Simulation summary

Ni12Fe3Mn [P4/mmm], (001)-plane biaxial strain: +1.6%, cell clamped out of plane / PBEsol / density of states within about 0.4 eV of the Fermi energy: 0.849 states/eV per atom / DOS spin polarization near EF: -41.23 % / largest single-site spin moment (m_max): 3.215 μB / E_strain: 7.896 meV atom⁻¹ / average in-plane stress (tensile positive): 7.112 GPa
SbB2As3 [Cmc21], at p = 16 GPa / r2SCAN / density of states within about 0.4 eV of the Fermi energy: 0.165 states/eV per atom
Ti7TaSiC3 [Cm], +4.5% shear strain between [001] and [010] / r2SCAN / density of states within about 0.4 eV of the Fermi energy: 0.647 states/eV per atom
Ga4PbTe7 [P-3m1] / LDA (VWN) / density of states within about 0.4 eV of the Fermi energy: 0.434 states/eV per atom
Nb3Ta2TiN6 [Cm] / WC / density of states within about 0.4 eV of the Fermi energy: 0.352 states/eV per atom
AlCu7Ag8 [P3m1] / PBE (remark: doubtful) / density of states within about 0.4 eV of the Fermi energy: 0.291 states/eV per atom
Hf4Zr2C3N3 [Cm] / RPBE / density of states within about 0.4 eV of the Fermi energy: 0.229 states/eV per atom
ordered VS1.75Se0.25 [R3m], with the lattice vectors of Hf4S7Se / LDA / density of states within about 0.4 eV of the Fermi energy: 0.794 states/eV per atom / DOS spin polarization near EF: 53.76 % / largest single-site spin moment (m_max): 1.224 μB
HfNb5N6 [C2/m], -1.5% uniaxial strain along [100] / PBE / density of states within about 0.4 eV of the Fermi energy: 0.372 states/eV per atom / E_strain: 2.720 meV atom⁻¹ / stress along the uniaxial loading direction (positive for tension): -4.955 GPa
L10 NiCo / LDA / density of states within about 0.4 eV of the Fermi energy: 1.253 states/eV per atom / DOS spin polarization near EF: -62.94 % / largest single-site spin moment (m_max): 1.626 μB; vs lab value: NiCo (Fm-3m): ordered moment = 1.8 μB (for Co, neutron diffraction)
Cu5In3O4 [Cm], at p = 3 GPa / PBEsol (remark: doubtful) / density of states within about 0.4 eV of the Fermi energy: 0.189 states/eV per atom
PdCoFe2 [Amm2] / PBEsol / density of states within about 0.4 eV of the Fermi energy: 0.923 states/eV per atom / DOS spin polarization near EF: -65.48 % / largest single-site spin moment (m_max): 2.887 μB
L12 MnPt3 [Pm-3m], no spin / PBEsol / density of states within about 0.4 eV of the Fermi energy: 1.868 states/eV per atom / E − EFM (FM-initialized reference): 1230 meV per Mn atom
VHf3O8 [Pmmm] / rSCAN (remark: doubtful) / density of states within about 0.4 eV of the Fermi energy: 0.133 states/eV per atom / DOS spin polarization near EF: 98.98 %
rock-salt CdTe / PBE / density of states within about 0.4 eV of the Fermi energy: 0.367 states/eV per atom / Hill shear modulus: 19.78 GPa / E_VRH: 52.06 GPa / ΔE relative to the WZ phase: 169.4 meV atom⁻¹ / Hill-averaged Poisson ratio: 0.316 / aggregate compressional wave velocity VP: 3.270 km s⁻¹; vs lab value: CdTe (F-43m): shear modulus = 14.2 GPa, Young's modulus = 36.5 GPa (polycrystal, 298 K, hot-pressed Irtran), longitudinal speed of sound = 3.08 km/s; CdTe (zincblende, F-43m): Poisson's ratio = 0.41
ordered Zr0.375Ti0.625Si [Pmm2] / LDA / density of states within about 0.4 eV of the Fermi energy: 0.600 states/eV per atom
NbZrTi2Ge2Si6 [C222], ε_biax = +0.8% in the (010) plane / PBEsol / density of states within about 0.4 eV of the Fermi energy: 0.292 states/eV per atom / E_strain: 1.761 meV atom⁻¹ / average in-plane stress (tensile positive): 2.407 GPa
Co4NiGe10 [I4/mmm], on the lattice of Co4NiSi10 / r2SCAN / density of states within about 0.4 eV of the Fermi energy: 0.284 states/eV per atom
Mo2WTaSi8 [Pmmm], ε_biax = +1.5% in the (100) plane / r2SCAN / density of states within about 0.4 eV of the Fermi energy: 0.199 states/eV per atom / E_strain: 8.137 meV atom⁻¹ / average in-plane stress (tensile positive): 6.363 GPa
PdPt7GeSi7 [Pm], ε_biax = +2% in the (001) plane / PBEsol / density of states within about 0.4 eV of the Fermi energy: 0.251 states/eV per atom / E_strain: 9.788 meV atom⁻¹ / average in-plane stress (tensile positive): 4.976 GPa
In5GaSb6 [C2/m], at 1 GPa / r2SCAN (remark: doubtful) / density of states within about 0.4 eV of the Fermi energy: 0.504 states/eV per atom
CoIrRu [P3m1], ε_biax = -2.25% in the (0001) plane / PBEsol / density of states within about 0.4 eV of the Fermi energy: 1.162 states/eV per atom / largest single-site spin moment (m_max): 1.224 μB / E_strain: 33.27 meV atom⁻¹ / average in-plane stress (tensile positive): -19.46 GPa
Sn6C5Ge [P3m1], at p = 4.5 GPa / r2SCAN / density of states within about 0.4 eV of the Fermi energy: 0.167 states/eV per atom
MoTaC2 [C2/m] / LDA / density of states within about 0.4 eV of the Fermi energy: 0.435 states/eV per atom
Nb3ZrO8 [Pmm2] / PBEsol / density of states within about 0.4 eV of the Fermi energy: 0.266 states/eV per atom
ZrSn3Se8 [R-3m], on the lattice of ZrSn3S8 / r2SCAN (remark: doubtful) / density of states within about 0.4 eV of the Fermi energy: 0.136 states/eV per atom
In6PAs2Sb3 [Cm], +1% biaxial strain in the (100) plane, other dimensions held / r2SCAN+rVV10 / density of states within about 0.4 eV of the Fermi energy: 0.406 states/eV per atom
Si8GeCSn6 [Cm], uniaxial strain ∥ [001]: +1.6% / PBEsol / density of states within about 0.4 eV of the Fermi energy: 0.219 states/eV per atom
CuPdLa4O8 [C2/m] / PBE / density of states within about 0.4 eV of the Fermi energy: 0.219 states/eV per atom
IrCdSr3O6 [R-3c], ε_biax = +1.6% in the (0001) plane / PBE (remark: doubtful) / density of states within about 0.4 eV of the Fermi energy: 0.343 states/eV per atom / DOS spin polarization near EF: -47.16 %
ZrWS2Te2 [Pm], under uniaxial strain of +2.4% in the [010] direction, other dimensions fixed / optB88-vdW / density of states within about 0.4 eV of the Fermi energy: 0.331 states/eV per atom
Sn3CuAu2 [P63/mmc], (0001)-plane biaxial strain: -2.25%, cell clamped out of plane / PBEsol / density of states within about 0.4 eV of the Fermi energy: 0.327 states/eV per atom / E_strain: 15.26 meV atom⁻¹ / average in-plane stress (tensile positive): -5.249 GPa